- monoclinic hafnium(IV) oxide, nitrogen–nitrogen defect pair (N_O–N_O), at O sites with 4 Hf neighbors (average 2.20 Å) and 4 Hf neighbors (average 2.20 Å), spin moment 0 μB in the 0 charge state and 1 μB in the -1 charge state, with the 0 charge state in a metastable structure: hybrid DFT (HSE06) (remark: one charge is never the lowest (negative U)) mass-weighted displacement ΔQ between the charge states (0/-1) 4.87 amu^½ Å, largest displacement of an atom between the charge states (0/-1) 0.44 Å
- wurtzite aluminium nitride, aluminum-site cobalt, total magnetic moment 4 μB for q = 0 and 3 μB for q = -1: hybrid DFT (HSE06) mass-weighted displacement ΔQ between the charge states (0/-1) 0.82 amu^½ Å, largest displacement of an atom between the charge states (0/-1) 0.10 Å
- diamond cubic elemental silicon (Fd-3m), aluminum–gallium defect pair (Al_Si–Ga_Si), total magnetic moment 0 μB for q = 0 and 1 μB for q = -1: HISS mass-weighted displacement ΔQ between the charge states (0/-1) 2.36 amu^½ Å, largest displacement of an atom between the charge states (0/-1) 0.26 Å
- rhombohedral lanthanum aluminium oxide, lanthanum vacancy, total magnetic moment 2 μB for q = -1 and 1 μB for q = -2: DD-r²SCAN mass-weighted displacement ΔQ between the charge states (-1/-2) 3.78 amu^½ Å, largest displacement of an atom between the charge states (-1/-2) 0.24 Å